First-principles data

Calculations on hexagonal intermetallic Ba₄CaAl₅Sn (P6̄m2, no. 187) with BEEF-vdW yield an electronic DOS in a window of about ±0.4 eV centered on the Fermi energy of 0.408 states/eV per atom.

With r²SCAN, we obtain for the (100) surface of MnCo4Ni4 (I4/mmm) (3.7 Å film) an electron work function of 4.25 eV.